ZrTiSi2 [Pmc21], (010) surface, 10.3 Å film by PET-MAD-S 1.6 (machine-learned potential) => surface energy 2.4 J m⁻²
CuPt-type AsGa$_2$Sb(11$\bar{2}$0) surface, 6.3 Å film by MACE-MPA-0 (machine-learned potential) => surface energy 0.5 J m⁻²
Cd$_2$ClP(11$\bar{2}$0) surface [P3m1, #156], 8.6 Å film by r²SCAN (remark: doubtful: it includes the strain energy of another functional's geometry) => surface energy 0.2 J m⁻²
Be$_3$S$_4$Se$_2$Zn$_3$(0 1 0) surface [Cm, #8], 11.2 Å film by SevenNet-0 (machine-learned potential) => surface energy 0.4 J m⁻²
hafnium zirconate(1 0 0) surface [Pmmn, #59], 5.4 Å film by rev-vdW-DF2 (remark: doubtful: it includes the strain energy of another functional's geometry) => surface energy 2.1 J m⁻²
Ni$_2$PtSi$_6$(11$\bar{2}$0) surface [P$\bar{3}$m1, #164], 7.9 Å film by SevenNet-l3i5 (machine-learned potential) => surface energy 1.0 J m⁻²
hexagonal CoGeMn(11$\bar{2}$0) surface, 8.2 Å film by optB86b-vdW (remark: doubtful: it includes the strain energy of another functional's geometry) => surface energy 2.0 J m⁻²
Ru$_2$TaTi(1 1 0) surface [P4/mmm, #123], 8.7 Å film by PET-MAD-S 1.6 (machine-learned potential) => surface energy 2.5 J m⁻²
Cu$_4$OSe(1 1 0) surface [P$\bar{4}$3m, #215], 6.6 Å film by PBEsol => surface energy 0.4 J m⁻²
ZrTiO4 [Pmma], (100) surface, 7.8 Å film by rigid-ion Morse (force field) => surface energy 1.7 J m⁻²
Mg$_2$Ni(1 0 1) surface [I4/mcm, #140], 7.9 Å film by LDA => surface energy 1.2 J m⁻²
GaAlAs2 [Pmc21], (010) surface, 6.9 Å film by PBEsol => surface energy 0.7 J m⁻²
Al$_2$AsP(11$\bar{2}$0) surface [P3m1, #156], 7.9 Å film by PET-MAD-S 1.6 (machine-learned potential) => surface energy 0.8 J m⁻²
Al3NPAs [P3m1], (11-20) surface, 7.3 Å film by PBEsol => surface energy 0.4 J m⁻²
InN$_4$Sc$_3$(11$\bar{2}$0) surface [R$\bar{3}$m, #166], 8.1 Å film by optB88-vdW (remark: doubtful: it includes the strain energy of another functional's geometry) => surface energy 2.6 J m⁻²
tantalum(III) nitride(10$\bar{1}$0) surface [P$\bar{6}$2m, #189], 7.4 Å film by MACE-MPA-0 (machine-learned potential) => surface energy 1.8 J m⁻²